compound	space group	system	method	atomic volume [Å³ per atom]
ordered Sc0.5Al0.5N	C2/m	-1.6% biaxial strain parallel to (010)	MACE-MPA-0+D3(BJ) (machine-learned potential)	9.6